First-principles data

[DFT (PBE)] monoclinic CsYAg8 (C2/m, monoclinic), (0 1 0) surface plane, 4.7-Å-thick slab: D(E) averaged from about 0.2 eV below to about 0.2 eV above EF = 0.504 states/eV per atom
[DFT (PBEsol)] Co3Fe2Ni (Pmm2): D(E) averaged from about 0.2 eV below to about 0.2 eV above EF = 1.051 states/eV per atom, spin polarisation near the Fermi level = -59.45 %, largest local magnetic moment (spin contribution) = 2.534 Bohr magnetons